r2SCAN on r2SCAN+rVV10 geometries run on clean m-HfO₂(001), reacted NF3 (split into N (on O) and 3 × F (on Hf)), at a coverage of 0.95/nm² (remark: the surface is metastable, as it has a lower form; other products may be lower) finished: change in vacuum level on adsorption (after minus before) = 0.54 eV
r2SCAN on r2SCAN+rVV10 geometries run on amorphous SiO₂ surface with OSiMe3 and OH densities of 2.1 and 2.1 nm⁻², respectively, intact adsorbed HfBr4, at a coverage of 0.69/nm² (remark: one small patch, and a learned potential made the glass; the surface is metastable, as it has a lower form) finished: change in vacuum level on adsorption (after minus before) = 0.75 eV
r2SCAN on r2SCAN+rVV10 geometries run on hydrogen-passivated Si₀.₅Ge₀.₅(100)-2×1 surface (one H on each dimer atom), adsorbed product of the step Si-H* + ZnEt2 → Si-ZnEt* + C2H6, at a coverage of 0.82/nm² (remark: one random arrangement of the alloy; the product may have lower forms) finished: change in vacuum level on adsorption (after minus before) = -0.15 eV
r2SCAN on r2SCAN+rVV10 geometries run on Al₂O₃ (amorphous, 7.2 surface OH per nm²), intact adsorbed BuPO3H2, at a coverage of 0.45/nm² (remark: one small patch, and a learned potential made the glass; the surface is metastable, as it has a lower form) finished: change in vacuum level on adsorption (after minus before) = -0.26 eV
r2SCAN on r2SCAN+rVV10 geometries run on bare Si(100) slab with p(2×2) dimer buckling, intact adsorbed Hf(NEtMe)4, at a coverage of 0.42/nm² finished: change in vacuum level on adsorption (after minus before) = -1.00 eV
r2SCAN on r2SCAN+rVV10 geometries run on pristine β-Si₃N₄(0001), reacted AlMe2(OiPr) (split into Al (on N), 2 × CH3 (on Si) and C3H7O (on Si)), at a coverage of 0.67/nm² (remark: the surface is metastable, as it has a lower form; other products may be lower) finished: change in vacuum level on adsorption (after minus before) = -0.75 eV
r2SCAN on r2SCAN+rVV10 geometries run on hydroxylated (0001) surface of wurtzite ZnO with 5.6 bridging OH groups per nm², adsorbed product of the step OH* + H2O2 → OOH* + H2O, at a coverage of 0.92/nm² (remark: the slab has an unscreened polarization field; the product may have lower forms) finished: change in vacuum level on adsorption (after minus before) = 0.90 eV
r2SCAN on r2SCAN+rVV10 geometries run on surface-hydroxylated m-ZrO₂(-111) (4.5 OH_br/nm²), intact adsorbed WF6, at a coverage of 0.75/nm² (remark: a bond of the surface opens) finished: change in vacuum level on adsorption (after minus before) = 0.91 eV
r2SCAN on r2SCAN+rVV10 geometries run on (0001) face of GaN with three quarters of its outermost gallium atoms bound to OH and the remainder to H₂O, reacted SiMe3Cl (split into C3H10OSi (with OH from the slab, with no bond to the surface) and Cl (on Ga)), at a coverage of 0.95/nm² (remark: the slab has an unscreened polarization field; the surface is metastable, as it has a lower form; other products may be lower) finished: change in vacuum level on adsorption (after minus before) = -0.23 eV